Calculated properties

According to DFT-r2SCAN, CaO8SeZr2 [Cmmm, #65] has a ΔEf of -2.54 eV/atom.